Computed values

| Formula | System | Theory | Remark | O 1s BE shift (initial state only) vs. mean O BE of the defect-free film [eV] | O 1s binding energy shift in the initial-state approximation, relative to the same atom without the defect [eV] |
|---|---|---|---|---|---|
| reduced-density amorphous InGaZnO₄ (ρ = 4.75 g cm⁻³) | O atom (bonded to 1 In, 2 Ga and 1 Zn; 3.84 Å from the defect) at interstitial H (charge -1; as a hydroxyl; nearest metals Ga at 2.5 Å, Zn at 2.7 Å, In at 2.8 Å, In at 3.1 Å and In at 3.1 Å) | r2SCAN | not checked against measurements; a learned potential made the glass; metals trap two of the electrons, and in HSE06 such forms are almost never as stable as charge +1; includes a lasting rearrangement of the glass; without the cell's charged background, about 0.2 eV higher per unit of positive charge; with the core hole its sign may differ | 0.09 | -0.20 |